Calculated properties

alpha-cristobalite SiO$_{2}$ (101) surface, single silanol coverage 4.9 /nm², reaction O-Hf(C5H5)(NMe2)2* + H2 → O-HfH(C5H5)(NMe2)* + HNMe2 (co-reactant's ligand exchange; following O-H* + HfCp(NMe2)3 → O-Hf(C5H5)(NMe2)2* + HNMe2; the grafted Hf is bonded to one O of the surface), 1.63 nm² simulation cell
functional: rev-vdW-DF2//r2SCAN+rVV10
remark: r2SCAN+rVV10 missed its lab check on barriers; a lower path may exist; other bonds change too
reverse barrier from the adsorbed products: 0.93 eV
overall kinetic barrier for reaction and desorption (largest cumulative climb between any state and a later one): 1.09 eV

an O vacancy near the interface of amorphous Al2O3 on amorphous In3GaZn2O8, 2.2 Å into the amorphous Al2O3 from interface 1, total charge 0, reaction: the O vacancy + H2 → 2 H on its cations
functional: RPBE
remark: one path at one site in one model; may include a change elsewhere in the stack; not checked against measurements
energy of the transition state relative to the final state: 0.29 eV

α-AlF3(01-12) with one added AlF3 unit, ligand transfer F* + SiCl4 → Cl* + SiFCl3, which hands Cl to the added Al atom (originally bonded to 5 F; already with 2 Cl in place of as many F), 1.92 nm² cell
functional: HSE06-D3(BJ)//r2SCAN+rVV10
remark: r2SCAN+rVV10 missed its lab check on barriers; a higher saddle may lie on the way; other bonds change too; the barrier may be largely the molecule's release from another site
reverse barrier from the adsorbed products: 0.81 eV

H-covered 4H-SiC(000$\bar{1}$) with bilayer steps, apart from the reacting sites, reaction CH3* + H* → CH4(g) (recombinative desorption) at two neighbouring atoms of a step's edge (Si-CH3 and Si-H), 2.62 nm² simulation cell
functional: r2SCAN+rVV10
remark: this method missed its lab check on barriers; a spin crossing wasn't calculated; a state with two lone dangling bonds may have a lower, spin-polarized form; a structure isn't fully relaxed; its electronic state is in doubt
reverse barrier from the adsorbed products: 0.93 eV

near-interface N-Si2 dangling bond in the Si$_{3}$N$_{4}$/Si(001) system, 0.0 Å into the Si from interface 2, total charge +1, reaction: among the atoms of N-H + H in a bond of the channel, a step that breaks Si-H and Si-H and forms Si-Si and N-H
functional: DFT-HSE06
remark: one path at one site in one model; a more direct path may be much lower; this method missed its lab check
energy of the transition state relative to the final state: 2.30 eV

Si(100) 2×1 with both atoms of every dimer bearing one Cl, etch step (*Si)2(*SiCl)Si• + IF5(g) → (*Si)2(*SiCl)SiF + IF4(g) (the dangling bond taking F from IF5), in-plane supercell area: 1.18 nm2
functional: rev-vdW-DF2//r2SCAN+rVV10
remark: r2SCAN+rVV10 missed its lab check on barriers; its electronic state is in doubt; semilocal DFT tends to lower or remove radicals' barriers
reverse barrier from the adsorbed products: 1.89 eV
overall barrier height with desorption, max(E$_{j}$ − E$_{i}$) for state j after state i: 0.32 eV

AlN(0001) with NH$_{2}$ and NH$_{3}$ coadsorbed on first-layer Al at fractional coverages of 0.75 and 0.25, respectively, etch step *Al + *NH2 + HI(g) → *Al-I + NH3(g) (HI turning NH2 into NH3), lateral cell size: 1.00 nm²
functional: RPBE//r2SCAN+rVV10
remark: not checked against measurements; a higher saddle may lie on the way; the polar slab has an unscreened field; the saddle covers only a later part of the step; the saddle covers only part of the step; the saddle may be that of another motion
reverse barrier from the adsorbed products: -0.17 eV

N3≡Ga• dangling bond near the SiO$_{2}$/Al$_{0.25}$Ga$_{0.75}$N polar-face interfaces, 0.6 Å into the Al0.25Ga0.75N from interface 1, the metal face, (0001), of Al0.25Ga0.75N against SiO2, total charge 0, reaction: Ga• + HF → Ga-F + H
functional: DFT-HSE06
remark: one path at one site in one model; the released atom ends up bonded, not free; an end point may not be fully relaxed; more than one step, with one saddle converged; the path dips below its end; not checked against measurements
energy of the transition state relative to the final state: 1.04 eV

regular Ga–O bond near the interface between amorphous InGa$_{3}$Zn$_{2}$O$_{8}$ and amorphous HfO$_{2}$ on top of it, 1.6 Å into the amorphous InGa3Zn2O8 from interface 2, total charge 0, reaction: among the atoms of Ga-O + H2, a step that breaks Ga-O, In-O, In-O, Hf-O, Hf-H and H-H and forms In-H, O-Hf and O-H
functional: HISS
remark: one path at one site in one model; a more direct path may be much lower; the products have a lower arrangement; not checked against measurements
energy of the transition state relative to the final state: 0.28 eV

O-vacancy defect near the SiO$_{2}$–4H-SiC(11$\bar{2}$0) interface, 0.0 Å into the amorphous SiO2 from interface 1, total charge 0, reaction: Si-Si + H2 → Si-H + H-Si
functional: DFT-r2SCAN
remark: one path at one site in one model; may include a change elsewhere in the stack; not checked against measurements
energy of the transition state relative to the final state: 1.80 eV

otherwise H-covered Ge(001)-2×1, reaction Ge2H6(g) → GeH3* + GeH3* (dissociative adsorption; GeH3 goes to the Sn atom and GeH3 to the Ge atom) at the two atoms of one dimer (bare Ge and bare Sn), 2.56 nm² cell
functional: r2SCAN+rVV10
remark: this method missed its lab check on barriers; a lower path may exist; other bonds change too; the product isn't quite the equation's
ΔE‡_rev: 1.05 eV

chlorinated (110) surface of rutile TiO$_{2}$ bearing 2.6 Cl/nm² at terminal sites and 2.6 Cl/nm² at bridging sites, etch step *TiCl2 + *O + HF(g) + HF(g) → *TiCl2-F + *O-H + HF(g) (HF splitting its H-F bond over TiCl2 and O, with a second HF as the proton's relay), initial bond lengths of one Ti at the site: Ti–O 1.83, 1.84, 1.96, 2.01 Å and Ti–Cl 2.47, 2.50 Å, 1.15 nm² cell
functional: HSE06-D3(BJ)//r2SCAN+rVV10
remark: not checked against measurements; a barrierless path may exist; a higher saddle may lie on the way; includes the strain of a crowded layer; other bonds change too; sensitive to the slab's thickness; the barrier may be largely the molecule's release from another site; the product isn't quite the equation's; the saddle covers only a later part of the step; the saddle covers only part of the step
reverse barrier from the adsorbed products: 1.44 eV

oxygen vacancy near the a-SiO$_{2}$/a-InGaZnO$_{4}$ interface (model 2), 1.2 Å into the amorphous InGaZnO4 from interface 1, total charge +2, reaction: H in the O vacancy + H on a nearby anion → the vacancy + H2
functional: DFT-HSE06
remark: one path at one site in one model; not checked against measurements
energy of the transition state relative to the final state: 0.16 eV

Si$_{4}$O$_{5}$N$_{2}$/Si(001) interface with a nearby oxygen vacancy, 0.3 Å into the amorphous Si4O5N2 from interface 1, total charge 0, reaction: Si-Si + HF → Si-F + H-Si
functional: RPBE
remark: one path at one site in one model; not checked against measurements
energy of the transition state relative to the final state: 2.31 eV

Si DB with Si_2O backbonding near the interface of HfO$_{2}$/SiO$_{2}$/Si(001), 0.6 Å into the Si from interface 1, the upper (001) face of Si against SiO2, total charge 0, reaction: Si• + H2O → Si-OH + H
functional: DFT-HSE06
remark: one path at one site in one model; the released atom ends up bonded, not free; an end point may not be fully relaxed; the path dips below its end; not checked against measurements
energy of the transition state relative to the final state: 0.65 eV

amorphous HfO$_{2}$ with 6.7 F/nm², etch step *HfF4 + HF(g) → *HfF4-F + H (on 1 O) (HF splitting its H-F bond), reactant-state bonds at one Hf centre: r(Hf–O) = 1.96/2.03/2.03 Å, r(Hf–F) = 2.16/2.18/2.25/2.43 Å, cell area = 1.19 nm²
functional: ωB97M-V//r2SCAN+rVV10
remark: not checked against measurements; a barrierless path may exist; a higher saddle may lie on the way; one patch of a glass that a learned potential made; one site of one small amorphous model; other bonds change too; the product isn't quite the equation's; the saddle covers only a later part of the step; the saddle covers only part of the step; the surface is metastable, as it has a lower form
activation barrier in the reverse direction: 0.19 eV